Relaxed structures from a DFT study of interstitial Cu near the interface of SiO2 on Si(001) (model 2)

They can include metastable forms and reference structures, such as a clean host or a free molecule. Learned potentials proposed many of the starting structures, and made any amorphous part.

A periodic cell (CuH6O84Si167, charge -1), relaxed in r2SCAN:
258
Lattice="12.1738 0 0 0 12.1738 0 0.0833 -0.0539 29.9199" pbc="T T T"
H 12.084 8.18 0.052
Si 9.039 6.96 0.23
Si 7.009 10.755 0.561
Si 4.073 5.255 0.675
O 7.825 7.951 0.671
Si 0.918 0.419 0.819
O 8.563 5.584 0.934
H 3.51 1.243 1.111
Si 10.025 3.016 1.075
O 3.828 6.807 1.059
Si 11.137 7.765 1.103
O 2.028 11.434 1.144
Si 4.896 1.767 1.226
Si 12.159 4.105 1.231
Si 10.893 11.654 1.259
O 2.962 9.116 1.883
Si 7.292 8.854 1.96
Si 6.125 0.065 2.23
Si 8.707 4.597 2.239
Si 1.111 2.348 2.298
Si 4.716 3.77 2.373
Si 3.514 7.665 2.419
Si 9.897 1.165 2.474
Si 12.029 6.08 2.473
Si 10.972 9.671 2.471
Si 2.492 10.579 2.462
Si 6.714 4.295 3.541
Si 5.56 8.02 3.512
Si 7.911 0.685 3.642
Si 9.009 9.211 3.631
Si 4.326 11.517 3.626
Si 2.933 3.023 3.684
Si 1.77 6.697 3.713
Si 10.242 5.477 3.825
Si 0.612 10.246 3.835
Si 11.619 1.833 3.874
Si 6.102 6.15 4.902
Si 3.653 1.188 4.985
Si 7.286 2.502 4.994
Si 4.913 9.735 5.022
Si 8.469 11.02 5.026
Si 2.368 4.86 5.057
Si 9.616 7.372 5.051
Si 0.021 12.131 5.137
Si 10.945 3.68 5.162
Si 1.194 8.456 5.178
Si 4.263 5.511 6.317
Si 1.866 0.597 6.427
Si 5.463 1.861 6.356
Si 9.086 3.067 6.434
Si 7.829 6.735 6.41
Si 11.473 7.919 6.446
Si 3.075 9.126 6.41
Si 6.676 10.393 6.409
Si 10.308 11.573 6.418
Si 0.589 4.302 6.492
Si 6.067 0.045 7.746
Si 4.856 3.693 7.722
Si 9.711 1.232 7.777
Si 1.224 2.433 7.78
Si 8.475 4.908 7.773
Si 12.118 6.124 7.828
Si 3.649 7.304 7.751
Si 7.252 8.569 7.775
Si 10.908 9.762 7.794
Si 2.455 10.956 7.78
Si 7.888 0.625 9.123
Si 11.557 1.824 9.133
Si 3.042 3.083 9.12
Si 6.658 4.292 9.132
Si 1.806 6.76 9.134
Si 5.431 7.963 9.132
Si 9.076 9.165 9.141
Si 0.592 10.374 9.122
Si 4.26 11.618 9.13
Si 10.29 5.507 9.165
Si 12.169 0.003 10.519
Si 3.631 1.252 10.505
Si 7.251 2.432 10.472
Si 10.915 3.652 10.474
Si 2.421 4.918 10.462
Si 6.067 6.149 10.473
Si 9.697 7.363 10.504
Si 1.192 8.586 10.522
Si 4.84 9.802 10.493
Si 8.5 10.997 10.51
Si 9.081 3.011 11.81
Si 0.573 4.32 11.791
Si 4.248 5.545 11.82
Si 1.819 0.627 11.895
Si 5.441 1.853 11.881
Si 7.874 6.772 11.851
Si 11.512 7.999 11.87
Si 3.015 9.245 11.873
Si 6.659 10.417 11.851
Si 10.347 11.554 11.886
Si 1.205 2.516 13.143
Si 8.442 4.86 13.088
Si 12.068 6.124 13.143
Si 3.672 7.4 13.141
Si 9.699 1.202 13.206
Si 4.862 3.733 13.195
Si 7.338 8.652 13.219
Si 5.988 0.005 13.266
Si 10.958 9.775 13.353
Si 2.399 11.004 13.36
Si 10.21 5.48 14.448
Si 1.762 6.83 14.367
Si 11.553 1.913 14.476
Si 3.019 3.143 14.505
Si 5.503 8.008 14.496
Si 7.856 0.543 14.556
Si 6.693 4.318 14.55
Si 9.125 9.175 14.711
Si 0.586 10.411 14.801
Si 4.223 11.581 14.776
Si 2.426 5.069 15.706
Si 7.353 2.432 15.812
Si 10.858 3.691 15.836
Si 6.317 6.266 15.824
Si 9.373 7.128 15.882
Si 12.115 0.24 16.005
Si 3.603 1.398 15.969
Si 1.159 8.413 16.02
Si 4.873 9.638 16.101
Si 8.476 11.02 16.116
O 7.818 6.729 16.47
Si 0.353 4.973 16.8
Si 11.534 7.104 16.916
Si 4.182 6.11 16.957
Si 10.064 0.298 17.208
Si 5.531 2.037 17.178
Si 9.262 2.586 17.172
Si 3.24 8.287 17.236
Si 1.702 1.139 17.346
Si 6.737 10.076 17.521
O 5.464 3.472 17.952
H 2.095 0.099 18.333
O 5.81 0.947 18.358
O 0.668 4.447 18.419
Si 4.393 4.497 18.597
O 11.407 7.391 18.603
O 8.959 3.273 18.659
O 10.668 9.931 18.718
Si 1.573 3.09 18.782
O 3.048 8.555 18.877
O 3.091 3.595 18.962
Si 5.92 11.663 19.031
Si 10.636 11.485 19.215
Cu 0.927 6.191 19.346
O 8.925 8.041 19.322
Si 7.355 8.527 19.297
Si 10.475 8.475 19.373
O 6.386 7.214 19.478
O 4.457 11.277 19.654
O 12.111 11.85 19.824
O 5.014 4.997 20.01
O 1.055 2.746 20.274
Si 9.057 3.078 20.256
O 6.92 11.769 20.305
O 9.569 11.615 20.444
Si 3.011 8.276 20.456
H 7.16 9.294 20.55
O 10.619 2.868 20.623
Si 5.526 6.403 20.593
O 8.279 1.757 20.734
O 1.502 7.641 20.812
O 2.325 0.017 20.946
O 11.098 8.563 20.868
Si 8.236 0.171 21.019
O 4.2 7.294 20.971
Si 3.612 11.198 21.023
O 8.423 4.334 21.074
O 3.101 9.672 21.247
Si 0.729 12.078 21.219
Si 12.035 2.65 21.345
Si 0.079 7.789 21.679
O 11.757 6.249 21.779
O 6.468 5.978 21.856
O 0.065 1.176 21.981
O 0.566 10.82 22.19
Si 7.406 4.718 22.29
O 4.563 11.57 22.27
O 12.162 3.733 22.52
H 8.155 12.094 22.459
O 6.553 3.39 22.686
Si 11.975 5.239 23.026
O 0.191 8.513 23.125
Si 12.219 10.097 23.515
O 8.224 5.14 23.633
O 4.995 1.515 23.706
O 1.141 5.757 23.738
O 10.7 10.598 23.78
Si 4.61 12.128 23.779
Si 6.127 2.606 24.04
O 10.772 5.392 24.072
O 3.144 11.9 24.43
O 7.384 1.846 24.744
O 9.626 3.151 24.737
Si 9.42 4.762 24.659
O 5.712 11.377 24.676
O 0.979 10.433 24.8
O 8.204 10.595 24.789
O 5.594 6.323 24.934
O 5.495 3.696 25.046
O 3.237 5.166 24.998
O 6.311 8.849 24.97
Si 9.733 11.038 25.008
O 9.695 0.492 25.158
Si 1.662 5.379 25.209
Si 8.874 1.876 25.398
Si 6.729 10.355 25.381
Si 4.751 5.049 25.475
Si 2.372 10.943 25.472
O 0.963 3.966 25.63
Si 6.023 7.561 25.884
O 3.298 9.679 25.877
O 9.18 5.403 26.123
O 1.306 6.611 26.202
O 10.309 10.162 26.232
O 2.893 2.439 26.582
O 7.347 7.194 26.732
O 0.429 1.538 26.82
Si 1.356 2.893 26.791
O 4.824 7.869 26.923
O 2.101 11.718 26.858
O 8.77 2.169 26.98
O 6.682 10.502 27.009
O 4.738 5.125 27.088
H 3.602 2.627 27.208
Si 8.252 5.99 27.313
Si 3.718 8.976 27.287
O 12.007 8.487 27.489
Si 1.083 7.419 27.597
Si 11.111 9.855 27.59
Si 0.88 0.212 27.674
O 7.291 4.771 27.8
O 2.41 8.291 27.943
O 11.985 11.193 27.87
O 5.389 2.897 28.087
O 1.109 3.675 28.165
Si 5.745 4.485 28.164
O 5.484 0.273 28.259
O 4.412 10.032 28.309
Si 5.827 10.849 28.377
O 9.268 0.131 28.488
Si 8.863 1.699 28.513
O 9.125 6.591 28.538
O 0.89 6.265 28.728
O 9.981 9.769 28.769
Si 5.84 1.653 29.045
O 1.27 0.732 29.158
O 7.438 1.812 29.258
Si 1.277 4.778 29.317
O 9.854 2.643 29.375
O 5.448 5.135 29.6
Si 9.374 11.085 29.595
O 2.853 4.724 29.749

A periodic cell (CuH6O84Si167, net moment 1 μB), relaxed in r2SCAN:
258
Lattice="12.1738 0 0 0 12.1738 0 0.0833 -0.0539 29.9199" pbc="T T T"
H 12.122 8.182 0.049
Si 9.063 6.954 0.197
Si 7.024 10.752 0.542
Si 4.118 5.261 0.659
O 7.849 7.936 0.662
Si 0.93 0.414 0.82
O 8.605 5.575 0.911
H 3.521 1.243 1.118
Si 10.058 3.015 1.086
O 3.885 6.813 1.053
Si 11.161 7.76 1.083
O 2.042 11.429 1.142
Si 4.907 1.769 1.216
Si 0.023 4.103 1.21
Si 10.905 11.649 1.26
Si 7.315 8.847 1.94
O 2.989 9.109 1.882
Si 6.142 0.062 2.212
Si 8.733 4.6 2.225
Si 1.131 2.343 2.296
Si 4.738 3.77 2.365
Si 3.545 7.659 2.41
Si 9.915 1.158 2.479
Si 12.054 6.074 2.456
Si 10.991 9.658 2.463
Si 2.512 10.571 2.454
Si 6.738 4.285 3.533
Si 5.588 8.011 3.51
Si 7.924 0.671 3.635
Si 9.03 9.196 3.621
Si 4.349 11.506 3.617
Si 2.956 3.016 3.676
Si 1.797 6.684 3.697
Si 10.271 5.47 3.815
Si 0.634 10.229 3.826
Si 11.641 1.824 3.872
Si 6.13 6.138 4.901
Si 3.674 1.176 4.976
Si 7.304 2.489 4.99
Si 2.391 4.848 5.049
Si 9.637 7.358 5.045
Si 4.937 9.725 5.02
Si 8.487 11.003 5.018
Si 0.043 12.117 5.124
Si 10.967 3.667 5.155
Si 1.222 8.436 5.166
Si 4.29 5.489 6.31
Si 1.886 0.576 6.414
Si 5.483 1.842 6.353
Si 9.107 3.047 6.426
Si 7.857 6.717 6.411
Si 11.5 7.896 6.433
Si 3.1 9.102 6.406
Si 6.701 10.372 6.411
Si 10.331 11.551 6.403
Si 0.613 4.282 6.483
Si 6.091 0.026 7.746
Si 4.881 3.672 7.723
Si 9.736 1.206 7.762
Si 1.246 2.411 7.771
Si 8.497 4.884 7.771
Si 12.139 6.098 7.82
Si 3.678 7.279 7.75
Si 7.28 8.546 7.778
Si 10.935 9.739 7.78
Si 2.473 10.933 7.768
Si 7.921 0.601 9.117
Si 11.58 1.793 9.121
Si 3.062 3.054 9.118
Si 6.688 4.26 9.137
Si 1.829 6.723 9.127
Si 5.463 7.922 9.139
Si 9.112 9.14 9.135
Si 0.616 10.344 9.115
Si 4.275 11.589 9.117
Si 10.317 5.47 9.161
Si 3.662 1.224 10.496
Si 7.299 2.403 10.482
Si 10.944 3.611 10.477
Si 2.434 4.884 10.468
Si 6.095 6.105 10.494
Si 9.719 7.327 10.493
Si 1.215 8.545 10.507
Si 4.848 9.768 10.478
Si 8.535 10.972 10.503
Si 12.196 12.149 10.51
Si 9.127 2.977 11.842
Si 0.597 4.26 11.809
Si 4.264 5.486 11.832
Si 6.676 10.384 11.809
Si 1.851 0.592 11.878
Si 5.486 1.801 11.867
Si 7.913 6.736 11.867
Si 11.534 7.947 11.855
Si 3.031 9.193 11.869
Si 10.375 11.546 11.893
Si 8.518 4.84 13.129
Si 12.103 6.083 13.144
Si 1.247 2.456 13.171
Si 4.904 3.656 13.187
Si 3.655 7.337 13.153
Si 7.301 8.621 13.188
Si 6.048 12.129 13.248
Si 9.763 1.183 13.267
Si 10.967 9.735 13.313
Si 2.432 10.969 13.336
Si 1.776 6.716 14.405
Si 3.092 3.026 14.521
Si 6.739 4.274 14.537
Si 10.284 5.449 14.531
Si 5.489 7.956 14.508
Si 7.887 0.527 14.584
Si 11.628 1.898 14.569
Si 9.069 9.23 14.652
Si 0.591 10.375 14.737
Si 4.287 11.502 14.731
Si 2.529 4.957 15.714
Si 7.435 2.444 15.831
Si 6.299 6.198 15.825
Si 9.286 7.188 15.784
Si 1.135 8.377 15.945
Si 12.171 0.14 16.037
Si 3.706 1.257 15.972
Si 11.062 3.738 15.972
Si 4.834 9.566 16.112
Si 8.476 11.01 16.167
O 7.814 6.696 16.435
Si 11.332 7.462 16.931
Si 4.189 5.988 17.059
Si 5.622 1.994 17.195
Si 9.364 2.636 17.195
Si 0.854 4.285 17.215
Si 10.112 0.291 17.268
Si 3.183 8.196 17.287
Si 1.913 0.595 17.363
Si 6.719 9.973 17.545
O 5.464 3.396 18.017
H 2.302 11.477 18.001
O 6.034 0.877 18.297
Si 1.665 2.6 18.545
O 11.277 8.232 18.493
O 9.048 3.381 18.648
O 0.934 5.137 18.612
Si 4.295 4.296 18.704
Cu 0.122 6.673 18.842
O 2.966 8.517 18.893
O 3.101 3.241 19.037
Si 6.02 11.624 19.042
Si 7.22 8.383 19.34
O 9.798 10.21 19.251
O 8.789 7.852 19.433
Si 10.46 11.685 19.443
O 6.213 7.095 19.479
Si 10.157 8.697 19.588
O 4.527 11.381 19.64
O 0.648 2.567 19.82
O 12.03 11.639 19.897
O 4.849 4.887 20.109
Si 8.927 3.211 20.254
O 7.067 11.709 20.285
Si 2.926 8.314 20.497
O 7.91 2.001 20.579
Si 5.351 6.325 20.64
H 6.988 9.181 20.567
O 9.647 0.101 20.717
O 2.299 0.005 20.815
O 10.398 2.886 20.839
O 1.396 7.916 20.913
O 8.307 4.503 21.024
O 4.037 7.229 20.987
O 10.939 8.633 20.989
Si 3.637 11.262 20.98
Si 8.109 0.479 21.075
Si 11.958 2.653 21.17
O 3.238 9.716 21.215
Si 0.727 12.062 21.214
Si 12.169 7.895 21.748
O 11.72 6.343 21.764
O 0.101 1.225 21.879
O 6.307 5.981 21.913
O 0.195 3.821 22.198
O 4.534 11.706 22.239
Si 7.346 4.789 22.314
O 0.668 10.89 22.304
H 7.902 0.334 22.518
O 6.591 3.415 22.753
Si 12.026 5.226 22.892
O 0.084 8.583 23.213
O 8.224 5.241 23.607
Si 12.216 10.171 23.589
O 4.949 1.578 23.742
O 1.14 5.757 23.69
Si 4.582 0.012 23.775
O 10.711 10.732 23.798
O 10.81 5.221 23.937
Si 6.101 2.64 24.091
O 3.125 11.915 24.43
Si 9.424 4.773 24.598
O 5.699 11.408 24.63
O 9.52 3.159 24.713
O 7.306 1.839 24.838
O 8.195 10.63 24.762
O 5.585 6.358 24.943
O 6.302 8.884 24.94
O 0.964 10.457 24.893
O 3.219 5.218 25.012
Si 9.714 11.087 25.026
O 5.474 3.745 25.078
O 9.649 0.528 25.228
Si 1.633 5.397 25.174
Si 6.714 10.392 25.345
Si 8.813 1.903 25.44
Si 4.729 5.099 25.493
Si 2.386 10.966 25.502
O 0.957 3.974 25.603
Si 6.047 7.6 25.868
O 3.328 9.706 25.88
O 9.243 5.454 26.063
O 1.255 6.626 26.166
O 10.29 10.172 26.227
O 2.916 2.454 26.518
O 7.398 7.239 26.677
O 0.454 1.552 26.812
Si 1.382 2.905 26.755
O 4.873 7.906 26.939
O 2.145 11.742 26.896
O 8.762 2.228 27.02
O 6.665 10.535 26.977
H 3.626 2.633 27.144
O 4.724 5.161 27.11
Si 8.292 6.022 27.25
Si 3.738 8.991 27.285
O 12.014 8.505 27.488
Si 1.085 7.428 27.569
Si 11.119 9.873 27.572
Si 0.896 0.229 27.673
O 7.307 4.816 27.729
O 11.993 11.212 27.846
O 2.426 8.284 27.909
O 5.438 2.918 28.068
O 1.173 3.683 28.14
Si 5.775 4.511 28.138
O 5.5 0.294 28.262
O 4.414 10.051 28.321
Si 5.829 10.867 28.357
O 9.281 0.151 28.493
Si 8.872 1.719 28.534
O 9.146 6.597 28.507
O 0.913 6.271 28.707
O 9.999 9.784 28.765
Si 5.86 1.677 29.038
O 1.264 0.745 29.167
O 7.454 1.818 29.297
Si 1.317 4.788 29.289
O 9.874 2.651 29.394
O 5.5 5.129 29.598
Si 9.388 11.095 29.586
O 2.886 4.743 29.75

A periodic cell (CuH6O84Si167, charge +1), relaxed in r2SCAN:
258
Lattice="12.1738 0 0 0 12.1738 0 0.0833 -0.0539 29.9199" pbc="T T T"
H 12.118 8.182 0.052
Si 9.061 6.949 0.2
Si 7.027 10.753 0.543
Si 4.119 5.255 0.658
O 7.847 7.935 0.657
Si 0.938 0.413 0.812
O 8.599 5.574 0.919
H 3.536 1.238 1.098
Si 10.065 3.011 1.086
O 3.876 6.805 1.053
Si 11.158 7.755 1.086
O 2.045 11.424 1.137
Si 4.921 1.767 1.208
Si 0.028 4.099 1.215
Si 10.909 11.648 1.252
Si 7.315 8.842 1.937
O 2.986 9.101 1.883
Si 6.146 0.059 2.213
Si 8.734 4.591 2.225
Si 1.136 2.337 2.296
Si 4.741 3.763 2.363
Si 3.543 7.651 2.411
Si 9.922 1.153 2.48
Si 12.053 6.07 2.46
Si 10.991 9.657 2.459
Si 2.512 10.566 2.45
Si 6.74 4.272 3.533
Si 5.587 8.001 3.508
Si 7.93 0.662 3.636
Si 9.031 9.188 3.619
Si 4.351 11.498 3.614
Si 2.961 3.007 3.676
Si 1.796 6.676 3.7
Si 10.272 5.457 3.818
Si 0.634 10.222 3.825
Si 11.648 1.812 3.873
Si 6.128 6.124 4.898
Si 3.676 1.164 4.976
Si 7.306 2.477 4.992
Si 2.39 4.837 5.05
Si 9.637 7.348 5.044
Si 4.936 9.715 5.017
Si 8.489 10.991 5.019
Si 0.046 12.104 5.13
Si 10.97 3.654 5.157
Si 1.22 8.429 5.166
Si 4.289 5.475 6.311
Si 1.893 0.56 6.42
Si 5.485 1.826 6.354
Si 9.11 3.031 6.428
Si 7.855 6.701 6.407
Si 11.499 7.884 6.433
Si 3.1 9.091 6.405
Si 6.701 10.357 6.409
Si 10.332 11.537 6.406
Si 0.616 4.267 6.486
Si 6.092 0.008 7.746
Si 4.878 3.654 7.722
Si 3.677 7.267 7.749
Si 9.733 1.189 7.768
Si 1.246 2.393 7.774
Si 8.497 4.869 7.768
Si 12.14 6.084 7.819
Si 7.276 8.527 7.774
Si 10.935 9.725 7.784
Si 2.481 10.916 7.78
Si 7.915 0.58 9.122
Si 11.58 1.771 9.123
Si 3.063 3.028 9.123
Si 6.685 4.243 9.132
Si 1.83 6.707 9.125
Si 5.461 7.91 9.139
Si 9.106 9.118 9.132
Si 0.618 10.327 9.12
Si 4.289 11.565 9.131
Si 10.317 5.455 9.158
Si 3.66 1.194 10.506
Si 7.28 2.385 10.479
Si 10.939 3.591 10.469
Si 2.438 4.866 10.462
Si 6.094 6.091 10.484
Si 9.722 7.31 10.493
Si 1.223 8.527 10.511
Si 4.869 9.748 10.503
Si 8.524 10.942 10.504
Si 12.19 12.127 10.52
Si 9.114 2.951 11.823
Si 0.597 4.237 11.794
Si 4.268 5.47 11.826
Si 1.85 0.553 11.892
Si 5.473 1.787 11.884
Si 7.909 6.721 11.857
Si 11.54 7.931 11.857
Si 3.039 9.176 11.876
Si 6.696 10.359 11.859
Si 10.361 11.5 11.888
Si 8.491 4.814 13.098
Si 12.118 6.06 13.131
Si 3.687 7.324 13.149
Si 9.711 1.133 13.232
Si 1.243 2.433 13.155
Si 4.886 3.651 13.199
Si 7.352 8.585 13.234
Si 10.975 9.707 13.334
Si 6.029 12.12 13.276
Si 2.42 10.926 13.367
Si 1.796 6.722 14.38
Si 11.601 1.793 14.478
Si 3.062 3.029 14.534
Si 6.735 4.255 14.539
Si 10.267 5.414 14.467
Si 5.516 7.943 14.521
Si 7.865 0.51 14.613
Si 9.138 9.152 14.725
Si 0.584 10.322 14.79
Si 4.259 11.493 14.758
Si 2.521 4.987 15.723
Si 10.951 3.604 15.806
Si 6.345 6.184 15.828
Si 7.392 2.436 15.868
Si 9.388 7.081 15.879
Si 12.14 0.127 16.038
Si 3.661 1.267 15.986
Si 1.162 8.31 15.995
Si 4.854 9.56 16.113
Si 8.479 10.971 16.17
O 7.863 6.632 16.458
Si 0.604 4.441 16.988
Si 4.217 6.016 17.054
Si 11.468 7.261 17.146
Si 5.564 1.97 17.215
Si 9.338 2.591 17.213
Si 10.09 0.26 17.265
Si 3.223 8.214 17.298
Si 1.795 0.857 17.371
Si 6.734 9.943 17.548
O 12.102 5.804 17.827
O 5.299 3.306 18.109
O 6.053 0.837 18.264
H 2.165 11.9 18.258
Si 1.459 2.937 18.53
O 11.317 8.061 18.561
O 9.146 3.363 18.681
Si 4.253 4.377 18.717
O 3.023 8.558 18.902
Si 6.033 11.595 19.03
O 2.869 3.584 19.06
O 9.882 10.147 19.227
Si 7.245 8.37 19.343
O 8.804 7.814 19.416
Si 10.479 11.643 19.418
O 6.22 7.098 19.483
Si 10.196 8.623 19.572
O 4.537 11.383 19.632
Cu 12.014 5.833 19.748
O 0.447 2.947 19.815
O 12.058 11.635 19.855
O 4.849 4.911 20.122
Si 8.89 3.196 20.276
O 7.083 11.671 20.269
O 7.885 1.966 20.534
Si 2.97 8.356 20.504
H 7.037 9.169 20.572
O 9.658 0.075 20.68
Si 5.359 6.346 20.655
O 2.324 0 20.822
O 1.44 7.969 20.913
O 10.305 2.888 21.006
O 8.243 4.5 20.995
O 4.047 7.248 20.999
O 10.92 8.56 21.012
Si 3.679 11.282 20.992
Si 8.119 0.451 21.052
Si 11.883 2.69 21.228
O 3.289 9.739 21.249
Si 0.749 12.037 21.178
O 11.872 6.27 21.645
Si 12.218 7.912 21.718
O 0.152 1.243 21.773
O 6.3 6.003 21.932
O 4.58 11.759 22.232
O 0.158 3.782 22.325
Si 7.311 4.784 22.312
O 0.637 10.876 22.271
H 7.931 0.323 22.498
O 6.552 3.409 22.728
Si 12.031 5.227 22.934
O 0.09 8.554 23.198
O 8.192 5.215 23.605
Si 12.212 10.154 23.575
O 1.12 5.806 23.715
Si 4.597 0.023 23.786
O 4.953 1.59 23.793
O 10.707 10.708 23.782
O 10.747 5.354 23.868
Si 6.11 2.657 24.1
O 3.129 11.897 24.399
Si 9.413 4.802 24.589
O 5.708 11.416 24.642
O 9.591 3.193 24.699
O 7.356 1.889 24.811
O 8.203 10.654 24.769
O 5.579 6.38 24.945
O 6.314 8.896 24.943
O 0.973 10.445 24.862
O 3.222 5.222 24.988
Si 9.726 11.099 25.019
O 5.498 3.773 25.08
O 9.685 0.548 25.182
Si 1.645 5.419 25.194
Si 8.865 1.931 25.417
Si 6.726 10.401 25.357
Si 4.73 5.116 25.493
Si 2.388 10.965 25.487
O 0.945 3.998 25.592
Si 6.047 7.616 25.875
O 3.323 9.708 25.883
O 9.236 5.472 26.052
O 1.28 6.643 26.187
O 10.31 10.193 26.219
O 2.908 2.494 26.498
O 7.398 7.25 26.682
O 0.449 1.569 26.81
Si 1.371 2.925 26.75
O 4.877 7.923 26.946
O 2.137 11.762 26.864
O 8.818 2.239 26.998
O 6.678 10.537 26.986
H 3.612 2.628 27.142
O 4.71 5.175 27.108
Si 8.285 6.028 27.251
Si 3.741 9.006 27.295
O 12.022 8.517 27.489
Si 1.095 7.445 27.591
Si 11.126 9.885 27.572
Si 0.898 0.243 27.666
O 7.296 4.818 27.71
O 12 11.223 27.847
O 2.433 8.304 27.93
O 5.421 2.925 28.059
O 1.158 3.709 28.128
Si 5.764 4.517 28.131
O 5.517 0.305 28.254
O 4.416 10.074 28.32
Si 5.838 10.878 28.362
O 9.274 0.154 28.483
Si 8.89 1.729 28.518
O 9.144 6.587 28.509
O 0.922 6.285 28.723
O 9.999 9.792 28.756
Si 5.87 1.69 29.026
O 1.279 0.75 29.159
O 7.464 1.854 29.261
Si 1.319 4.794 29.295
O 9.894 2.644 29.392
O 5.5 5.131 29.594
Si 9.387 11.101 29.58
O 2.889 4.731 29.744
